DFT results

1. a-HfO2 with a surface OH coverage of 6.7 per nm², reaction O-H* + Hf(NMe2)4 → O-Hf(NMe2)3* + HNMe2 (Hf(NMe2)4 = tetrakis(dimethylamido)hafnium) at a full inhibitor layer of p-toluidine (bound by toluidine + OH* → C7H8N* + H2O; 4.2 per nm²), less one molecule per cell,, 1.19 nm² supercell: r2SCAN+rVV10 (remark: not checked against measurements; from a constrained structure, not a true saddle; one patch of a glass that a learned potential made) transition-state level, with the zero of energy at the separated reactants 1.91 eV, reaction barrier from the adsorbed state 2.85 eV, ΔE‡ shift of the TS level by the inhibitor (inhibited − uninhibited, best site on each) 3.96 eV